Calculations on a Si dangling bond (backed by two C and one O) with added H near the interface of SiO2 on 3C-SiC(001) (0.8 Å into the 3C-SiC from interface 1) with DFT (r2SCAN) (remark: one site in one model; a lower structure may be missing; the same calculation in HSE06 missed its lab check) yield a passivation reaction energy (negative if exothermic) exchanging atoms with H2 molecules (Fermi level at mid-gap of 3C-SiC) of -0.68 eV.